We ran DFT (r2SCAN) on Nb5Ge (P-62m) and found that its calculated VBM–CBM gap is 0.00 eV.